ZnPtF6 (space group R-3) was studied in r²SCAN+rVV10, where its ΔHf equals -1.98 eV/atom.